Computed values

crystal, symmetry, theory, bulk modulus [GPa]
SnZn3Se2STe, Cm, PBEsol, 47